{"compound": "β-Si₃N₄(0001) with a mixed termination of 6.0 NH₂ nm⁻² and 6.0 NH nm⁻²", "system": "etch step (*N)2(*NH)SiH + HF(g) → (*N)2(*NH)SiF + H2(g) (HF replacing H), 1.50 nm² surface cell", "method": "HSE06-D3(BJ)//r2SCAN+rVV10 with a CCSD(T) cluster correction", "remark": "not checked against measurements", "adsorption energy of the pre-reaction complex (negative if exothermic) [eV]": -0.72}